Calculated properties

LAK gives BiPd2O4 (space group P-1) (r2SCAN structure, axes a < b < c) (remark: it has a gap, or nearly one, in some functional, so may be no metal) an average Fermi velocity of 1.49 ×10⁵ m/s.

DFT-r2SCAN gives PtBa (space group P6<sub>3</sub>/mmc) (DFT-r2SCAN optimised crystal structure) an average Fermi velocity of 5.70 ×10⁵ m/s.

LAK gives Cu<sub>4</sub>LaP<sub>3</sub> (space group P4/nmm) (DFT-r2SCAN optimised crystal structure) an average Fermi velocity of 5.97 ×10⁵ m/s.

r2SCAN + SOC gives Al<sub>4</sub>Sr<sub>10</sub>Si<sub>6</sub>O (space group Immm) (crystal structure from r²SCAN, cell edges a, b, c in order of increasing length) an average Fermi velocity of 3.79 ×10⁵ m/s.

LAK gives Zr<sub>3</sub>As<sub>2</sub> (space group Pnma) (r2SCAN-relaxed structure, b < c < a) an average Fermi velocity of 2.90 ×10⁵ m/s.

LAK gives Cu<sub>4</sub>Hf<sub>3</sub>Si<sub>2</sub> (space group P-62m) (DFT-r2SCAN optimised crystal structure) an average Fermi velocity of 3.60 ×10⁵ m/s.

r2SCAN + SOC gives Zr5Sn3S (space group P63/mcm) (r2SCAN structure) an average Fermi velocity of 3.88 ×10⁵ m/s.

DFT-HSE06 predicts that filled beta-Mn-type Pt<sub>2</sub>Mo<sub>3</sub>N (DFT-r2SCAN optimised crystal structure) has an average Fermi velocity of 2.93 ×10⁵ m/s.

DFT-HSE06 gives RuTaSi (space group Ima2) (geometry optimized at the r²SCAN level, axis convention c < a < b) an average Fermi velocity of 2.77 ×10⁵ m/s.

r2SCAN + SOC gives Sn<sub>2</sub>Li<sub>5</sub> (space group R-3m) (DFT-r2SCAN optimised crystal structure) an average Fermi velocity of 8.94 ×10⁵ m/s.

DFT-r2SCAN gives rock-salt TiC (DFT-r2SCAN optimised crystal structure) an average Fermi velocity of 6.95 ×10⁵ m/s.

DFT-HSE06 predicts that HfSiSe (space group P4/nmm) (DFT-r2SCAN optimised crystal structure) has an average Fermi velocity of 8.99 ×10⁵ m/s.

DFT-PBEsol predicts that YAuSn (space group P63mc) (r2SCAN structure) has an average Fermi velocity of 5.25 ×10⁵ m/s.

DFT-PBEsol gives TiP-type ZrAs (space group P6<sub>3</sub>/mmc) (DFT-r2SCAN optimised crystal structure) an average Fermi velocity of 4.61 ×10⁵ m/s.

LAK gives SnCuLi<sub>2</sub> (space group F-43m) (DFT-r2SCAN optimised crystal structure) an average Fermi velocity of 10.8 ×10⁵ m/s.

DFT-PBEsol predicts that Ni3Sn-type Ni<sub>3</sub>Zr (DFT-r2SCAN optimised crystal structure) has an average Fermi velocity of 3.67 ×10⁵ m/s.

DFT-HSE06 predicts that AuCu3-type In<sub>3</sub>Y (space group Pm-3m) (DFT-r2SCAN optimised crystal structure) has an average Fermi velocity of 10.4 ×10⁵ m/s.

LAK predicts that AuCu3-type Pt<sub>3</sub>Y (DFT-r2SCAN optimised crystal structure) has an average Fermi velocity of 5.82 ×10⁵ m/s.

r2SCAN + SOC predicts that CsCl-type TlLa (space group Pm-3m) (DFT-r2SCAN optimised crystal structure) has an average Fermi velocity of 6.09 ×10⁵ m/s.

DFT-HSE06 predicts that BaGe (space group Cmcm) (geometry optimized at the r²SCAN level, axis convention c < a < b) has an average Fermi velocity of 5.67 ×10⁵ m/s.

DFT-r2SCAN gives Al<sub>2</sub>Pd<sub>5</sub>Y (space group I4/mmm) (DFT-r2SCAN optimised crystal structure) an average Fermi velocity of 7.06 ×10⁵ m/s.

DFT-PBEsol predicts that Pd<sub>5</sub>MgP (space group P4/mmm) (DFT-r2SCAN optimised crystal structure) has an average Fermi velocity of 6.00 ×10⁵ m/s.

DFT-PBEsol gives β-Sr<sub>2</sub>GeN<sub>2</sub> (crystal structure from r²SCAN, cell edges a, b, c in order of increasing length) (remark: its Fermi surface is small, so slight doping could change this greatly) an average Fermi velocity of 3.06 ×10⁵ m/s.

LAK gives NaTl-type InLi (DFT-r2SCAN optimised crystal structure) (remark: the lattice has imaginary phonons at 295 K in one or more functionals) an average Fermi velocity of 7.71 ×10⁵ m/s.

DFT-HSE06 predicts that LaPd2Ga (space group Pnma) (r2SCAN structure, axes c < b < a) has an average Fermi velocity of 4.44 ×10⁵ m/s.

r2SCAN + SOC gives hexagonal Laves phase Be<sub>2</sub>Re (DFT-r2SCAN optimised crystal structure) an average Fermi velocity of 6.05 ×10⁵ m/s.

r2SCAN + SOC gives AlZnY (space group P6<sub>3</sub>/mmc) (DFT-r2SCAN optimised crystal structure) an average Fermi velocity of 5.63 ×10⁵ m/s.

DFT-r2SCAN gives inverse perovskite AlTi<sub>3</sub>N (DFT-r2SCAN optimised crystal structure) (remark: the lattice has imaginary phonons at 295 K in one or more functionals) an average Fermi velocity of 2.01 ×10⁵ m/s.

DFT-PBEsol gives Hf3Ni7 (space group P-1) (r2SCAN structure, axes a < b < c) an average Fermi velocity of 2.13 ×10⁵ m/s.

DFT-r2SCAN gives Ru<sub>2</sub>BaP<sub>2</sub> (space group I4/mmm) (DFT-r2SCAN optimised crystal structure) an average Fermi velocity of 5.37 ×10⁵ m/s.

DFT-PBEsol gives C40 NbSi<sub>2</sub> (DFT-r2SCAN optimised crystal structure) an average Fermi velocity of 4.55 ×10⁵ m/s.

DFT-HSE06 gives GaZnLa (space group P6<sub>3</sub>/mmc) (DFT-r2SCAN optimised crystal structure) an average Fermi velocity of 6.05 ×10⁵ m/s.